Simulation summary

formula  symmetry  case  method  calculated bandgap [eV]  experiment
CaF2-type NiSi2  -  (1 1 1) face, 15.6 Å thick  vdW-DF-cx  0.00  -
FeN  -  (110) film, about 9 Å thick, with Mn for the outermost Fe  revPBE  0.00  -
β-Sn3N4  P63/m  -  HSE06@PBE  1.31  Sn3N4 (γ, spinel, Fd-3m): band gap 1.6 eV (direct, approximate)
AuIn  P4/mmm  (1 1 0) face, 10.4 Å thick  DFT-PBEsol  0.00  bulk AuIn (phase not stated): band gap 0 eV (a metal, no gap)
ordered Mg0.5Zn0.5  Pmmn  (1 0 0) face, 9.3 Å thick  DFT-PBEsol  0.00  bulk Mg0.5Zn0.5 (oP4 (AuCd type), Pmma): band gap 0 eV (a metal, no gap)
Pb2HfSnO6  Pmm2  -  DFT-PBEsol  2.35  -
Mg2HfSnO6  R3  -  DFT-PBEsol  3.85  -
NiPtGeSi  Pmn21  (100) surface, 3.6 Å film  DFT (r2SCAN)  0.00  -